Simulation summary

Compound  System  Functional  Remark  Result
hydroxylated (111) surface of bixbyite-type In₂O₃ with a bridging OH coverage of 3.4 nm⁻²  C atom (in C2H5S; bonded to 3 H and C) of reacted EtSH (split into C2H5S (on In) and H (on O)), surface coverage 0.56 nm⁻²  HSE06 ΔSCF on r²SCAN+rVV10 geometries  not checked against measurements; other products may be lower  C 1s XPS chemical shift from C bound to 3 H and one C in gas-phase CH3CH2SH -1.55 eV
hydroxylated α-cristobalite SiO₂(101) (single silanols, 4.9 OH/nm²)  C atom (in C10H26HfN3; bonded to 2 H, N and C; one of 5 alike) of the adsorbed product of the step O-Hf(NEt2)3* → O-Hf(NHEt)(NEt2)2* + CH2=CH2 (earlier: Hf(NEt2)4 binds at O-H and loses NEt2 as HNEt2), surface coverage 0.61 nm⁻²  HSE06 ΔSCF on r²SCAN+rVV10 geometries  not checked against measurements; the product may have lower forms  core-level C 1s binding-energy shift (relative to C bonded to 2 H, N and C in gaseous Hf(NEt2)4) 0.13 eV
Ru(0001), with a full layer of H in fcc hollows  C atom (in CH4, which has no bond to the surface; bonded to 4 H) of reacted AlMe2(OiPr) (split into C4H10AlO (on Ru) and CH4 (with H from the slab, with no bond to the surface)), coverage 0.99 per nm²  RPBE ΔSCF on r²SCAN+rVV10 geometries  not checked against measurements; other products may be lower; the hole is probably overscreened in this small cell  C 1s CLS (reference: C bonded to 3 H and Al in gas-phase Al(CH3)2(OiPr), work function φ of the adsorbate-free surface added) -0.02 eV
(0001)-oriented α-Al₂O₃ with its surface hydroxylated to 15.3 bridging OH per nm²  C atom (in C3H9Si; bonded to 3 H and Si; one of 3 alike) of the adsorbed product of the step O-H* + SiMe3Cl → O-SiMe3* + HCl, surface coverage 0.73 nm⁻²  r²SCAN ΔSCF on r²SCAN+rVV10 geometries  not checked against measurements; the product may have lower forms  C 1s BE shift referenced to C attached to 3 H and one Si in chlorotrimethylsilane vapor -1.78 eV; initial-state part of the C 1s shift (relative to C bonded to 3 H and Si in gaseous SiMe3Cl) -0.85 eV; final-state (screening) part of the C 1s shift (relative to C bonded to 3 H and Si in gaseous SiMe3Cl) -0.93 eV
hydroxylated (111) surface of bixbyite-type Y₂O₃ with a bridging OH coverage of 3.1 nm⁻²  C atom (in C6H6N; bonded to H and 2 C; C-C 1.39 to 1.40 Å) of the adsorbed product of the step OH* + aniline → NHPh* + H2O, surface coverage 0.52 nm⁻²  HSE06 ΔSCF on r²SCAN+rVV10 geometries  not checked against measurements; the product may have lower forms  core-level C 1s binding-energy shift (relative to C bonded to H and 2 C in gaseous aniline, 1.39 and 1.40 Å from its heavy neighbours) -1.51 eV
Mo(110) surface with a 1/2 ML (2×1) oxygen overlayer in threefold sites  C atom (bonded to 2 H and 2 C; one of 2 alike) of intact adsorbed BuOH, surface coverage 0.89 nm⁻²  r²SCAN ΔSCF on r²SCAN+rVV10 geometries  not checked against measurements; the hole is probably overscreened in this small cell  core-level C 1s binding-energy shift (relative to C bonded to 2 H and 2 C in gaseous BuOH, 1.52 and 1.52 Å from its heavy neighbours, after adding the adsorbate-free surface's work function) -0.19 eV; final-state (screening) part of the C 1s shift (relative to C bonded to 2 H and 2 C in gaseous BuOH, 1.52 and 1.52 Å from its heavy neighbours, after adding the adsorbate-free surface's work function) -1.45 eV
4H-SiC(0001) surface whose top silicon atoms each carry one chemisorbed OH  C atom (bonded to 3 H and C; one of 3 alike) of intact adsorbed AlEt3, surface coverage 1.02 nm⁻²  r²SCAN ΔSCF on r²SCAN+rVV10 geometries  not checked against measurements; an idealized termination  C 1s chemical shift ΔEb against C with 3 H and one C as neighbours in a free triethylaluminium (TEAl) molecule -1.67 eV; initial-state part of the C 1s shift (relative to C bonded to 3 H and C in gaseous AlEt3) -0.58 eV; final-state (screening) part of the C 1s shift (relative to C bonded to 3 H and C in gaseous AlEt3) -1.09 eV
pristine tungsten (110) substrate  C atom (in C2H6N; bonded to 3 H and N; one of 2 alike) of the adsorbed product of the step Ti(NMe2)4 → Ti(NMe2)3* + NMe2*, surface coverage 0.88 nm⁻²  RPBE ΔSCF on r²SCAN+rVV10 geometries  not checked against measurements; the product may have lower forms  C 1s binding energy shift with respect to C bound to 3 H and one N in gas-phase TDMAT (work function of the adsorbate-free surface added) -0.81 eV
bare C54-TiSi2(001)  C atom (bonded to 2 C and F, and to Si of the surface) of intact adsorbed hexafluorobutadiene, coverage 0.64 per nm²  r²SCAN ΔSCF on r²SCAN+rVV10 geometries  not checked against measurements; the thin slab distorts; the surface is metastable, as it has a lower form; at best metastable, as a reacted form is lower  core-level C 1s binding-energy shift (relative to C bonded to 2 C and F in gaseous C4F6, after adding the adsorbate-free surface's work function) -4.31 eV; initial-state part of the C 1s shift (relative to C bonded to 2 C and F in gaseous C4F6, after adding the adsorbate-free surface's work function) -0.40 eV; final-state (screening) part of the C 1s shift (relative to C bonded to 2 C and F in gaseous C4F6, after adding the adsorbate-free surface's work function) -3.91 eV
O-terminated TiN(111) (1 ML of O on the sites of the next N layer, with H on one third of the O atoms)  C atom (bonded to 3 H and Ga; one of 3 alike) of intact adsorbed GaMe3, surface coverage 1.08 nm⁻²  PBEsol ΔSCF on r²SCAN+rVV10 geometries  not checked against measurements; an idealized termination; the hole is probably overscreened in this small cell  C 1s binding energy shift with respect to C bound to 3 H and one Ga in gaseous trimethylgallium after addition of the adsorbate-free substrate's work function -2.03 eV
polar-face SiO₂/4H-SiC interface model 4  C atom (bonded to 4 Si at 1.83 to 1.91 Å; 2.7 Å from the defect's centre; 1.4 Å into the 4H-SiC from the interface at the Si face (0001) of 4H-SiC) at a C dangling bond (backed by three Si, a C adatom on the hollow site) (charge -1; 0.4 Å into the amorphous SiO2 from the interface at the Si face (0001) of 4H-SiC) in a stack  PBEsol ΔSCF on HSE06 geometries  atoms' shifts narrowly missed their lab check; one small model of the interface  C 1s core-level shift relative to the mean binding energy inside defect-free 4H-SiC -0.93 eV; carbon 1s chemical shift excluding final-state screening, referred to the average photoemission line inside the defect-free SiC (4H polytype) -1.01 eV; final-state (FS) part of the carbon 1s photoemission line shift from the interior average of the 4H-SiC in the absence of the defect 0.08 eV
clean β-Si₃N₄(0001) surface  C atom (bonded to 2 C and N) of intact adsorbed aniline, surface coverage 0.67 nm⁻²  HSE06 ΔSCF on r²SCAN+rVV10 geometries  not checked against measurements; the surface is metastable, as it has a lower form  ΔEB(C 1s) relative to C bound to N and 2 C in aniline(g) -0.18 eV
bare (-111) surface of monoclinic HfO₂  C atom (in C2H5S; bonded to 2 H, C and S) of reacted EtSH (split into C2H5S (on Hf) and H (on O)), surface coverage 0.76 nm⁻²  PBEsol ΔSCF on r²SCAN+rVV10 geometries  not checked against measurements; other products may be lower  core-level C 1s binding-energy shift (relative to C bonded to 2 H, C and S in gaseous EtSH) -1.47 eV
pristine iridium (111) substrate  C atom (bonded to H and 2 C, and to Ir of the surface; C-C 1.50 to 1.52 Å, C-surface Ir 2.10 Å; one of 2 alike) of intact adsorbed RuCp2, surface coverage 0.98 nm⁻²  PBEsol ΔSCF on r²SCAN+rVV10 geometries  not checked against measurements; partly dissociated, with a bond stretched by over 18%; at best metastable, as a reacted form is lower  C 1s XPS chemical shift vs. C bonded to H, 2 C and Ru in RuCp2 vapor with the work function of the adsorbate-free surface added -0.82 eV
hydroxylated β-Ga2O3(010), with 5.8 terminal OH and 5.8 bridging OH per nm²  C atom (in C2H5S; bonded to 2 H, C and S) of the adsorbed product of the step OH* + EtSH → SEt* + H2O, coverage 0.73 per nm²  r²SCAN ΔSCF on r²SCAN+rVV10 geometries  not checked against measurements; the product may have lower forms  core-level C 1s binding-energy shift (relative to C bonded to 2 H, C and S in gaseous EtSH) -1.35 eV; initial-state part of the C 1s shift (relative to C bonded to 2 H, C and S in gaseous EtSH) -0.04 eV; final-state (screening) part of the C 1s shift (relative to C bonded to 2 H, C and S in gaseous EtSH) -1.31 eV
bare a-InGaZnO₄  C atom (bonded to 3 H and Al; C-Al 2.03 Å) of intact adsorbed AlMe3, surface coverage 0.86 nm⁻²  PBEsol ΔSCF on r²SCAN+rVV10 geometries  not checked against measurements; one small patch, and a learned potential made the glass; at best metastable, as a reacted form is lower  C 1s core-level shift (CLS) referenced to C coordinated by 3 H and Al in the free AlMe3 molecule 0.06 eV
Si(100)-(2×1) with two H atoms per dimer, one at each end  C atom (in C8H11O2Si; bonded to H and 2 C; one of 5 alike) of the adsorbed product of the step Si-H* + SiPh(OMe)3 → Si-SiPh(OMe)2* + MeOH, surface coverage 0.85 nm⁻²  PBEsol ΔSCF on r²SCAN+rVV10 geometries  not checked against measurements; the product may have lower forms; less sure, as electrons probably drifted into a level that the hole pulls down  core-level C 1s binding-energy shift (relative to C bonded to H and 2 C in gaseous SiPh(OMe)3, 1.39 and 1.40 Å from its heavy neighbours) -0.83 eV
bare (-111) surface of monoclinic ZrO₂  C atom (in C4F4; bonded to 2 C, and to Zr of the surface) of reacted hexafluorobutadiene (split into C4F4 (on O and Zr) and 2 × F (on Zr)), surface coverage 0.75 nm⁻²  PBEsol ΔSCF on r²SCAN+rVV10 geometries  not checked against measurements; other products may be lower; less sure, as electrons probably drifted into a level that the hole pulls down  core-level C 1s binding-energy shift (relative to C bonded to 2 C and F in gaseous C4F6) -4.78 eV
clean Si-Co-Si trilayer-terminated CoSi₂(111)  C atom (in C2H6N; bonded to 3 H and N; one of 2 alike) of reacted Sn(NMe2)4 (split into C6H18N3Sn (on Co and Si) and C2H6N (on Si)), surface coverage 0.91 nm⁻²  RPBE ΔSCF on r²SCAN+rVV10 geometries  not checked against measurements; other products may be lower  C 1s core-electron binding energy shift (ΔCEBE) relative to C attached to 3 H and one N in gaseous TDMASn, corrected by adding the work function of the surface without adsorbates -0.52 eV
TiO₂(001) (anatase, hydroxylated, terminal OH at 4.7 nm⁻²)  C atom (in C9H21O6Ti; bonded to 3 H and C; one of 6 alike) of the adsorbed product of the step O-Ti(OiPr)3* + O3 → O-Ti(OiPr)2(OCMe2-OOOH)* (earlier: Ti(OiPr)4 binds at O-H and loses OiPr as iPrOH), surface coverage 0.78 nm⁻²  HSE06 ΔSCF on r²SCAN+rVV10 geometries  not checked against measurements; the real surface's full reconstruction is left out; the product may have lower forms  core-level C 1s binding-energy shift (relative to C bonded to 3 H and C in gaseous Ti(OiPr)4) -0.30 eV
Al₂O₃/4H-SiC(0001)  C atom (bonded to 3 Si at 1.87 to 1.90 Å and 1 Al at 1.99 Å; 3.0 Å from the defect's centre; 0.8 Å into the 4H-SiC from the interface at the C face (000-1) of 4H-SiC) at a C dangling bond (backed by three Si) (charge 0; spin moment 1 μB; 1.1 Å into the 4H-SiC from the interface at the C face (000-1) of 4H-SiC) in a stack  r²SCAN ΔSCF on HSE06 geometries  atoms' shifts narrowly missed their lab check; one small model of the interface; the mean of any spin-split line  C 1s core-level shift (CLS) referenced to the same atom in the defect-free cell -0.02 eV
pristine cobalt (0001) substrate  C atom (in CO; bonded to O, and to 3 Co of the surface) of the adsorbed product of the step Ru(dmbd)(CO)3 → Ru(dmbd)(CO)2* + CO* (dmbd = 2,3-dimethylbutadiene), surface coverage 1.19 nm⁻²  RPBE ΔSCF on r²SCAN+rVV10 geometries  not checked against measurements; the product may have lower forms  C 1s XPS chemical shift vs. C bonded to O and Ru in the free Ru(dmbd)(CO)₃ molecule, corrected by adding the bare surface's work function -2.82 eV
bare GaAs(110)  C atom (in C2H5Zn; bonded to 2 H, C and Zn) of reacted ZnEt2 (split into C2H5Zn (on As) and C2H5 (on Ga)), coverage 0.74 per nm²  HSE06 ΔSCF on r²SCAN+rVV10 geometries  not checked against measurements; other products may be lower  core-level C 1s binding-energy shift (relative to C bonded to 2 H, C and Zn in gaseous ZnEt2) -0.86 eV
clean cubic TaN(100) in a distorted geometry  C atom (in C3H5O2; bonded to 3 H and C) of reacted EtCOOH (split into C3H5O2 (on Ta) and H (on Ta)), surface coverage 0.65 nm⁻²  r²SCAN ΔSCF on r²SCAN+rVV10 geometries  not checked against measurements; the thin slab distorts; the surface is metastable, as it has a lower form; the slab is probably too thin, so it may be 0.4 eV off; other products may be lower; the hole is probably overscreened in this small cell; a charge-transfer final state, so the main line may lie higher  ΔBE (C 1s, adsorbate-free surface WF added) vs. C bonded to 3 H and C in EtCOOH gas -1.29 eV; final-state (screening) part of the C 1s shift (relative to C bonded to 3 H and C in gaseous EtCOOH, after adding the adsorbate-free surface's work function) -1.26 eV